Calculated properties

| Formula | Symmetry | Functional | E_form [eV per atom] |
|---|---|---|---|
| TeSe2O6 | Pa-3 | r2SCAN+rVV10 | -0.79 |